Simulation summary

hexagonal Ru(10-10) on rhombohedral InF3(10-14)
functional: r2SCAN+rVV10
remark: this method failed a lab check: work of separation
work of interfacial separation: 1.45 J m-2